Compound; Symmetry; System; Functional; ⟨dNN⟩ [Å]; Film thickness t from the outermost nuclear positions [Å]; Minimum atomic pair distance r_min [Å]
RbCuTe; P4/nmm; (100) facet, 9.4 Å thick layer; DFT-PBE; 2.858; 7.641; 2.600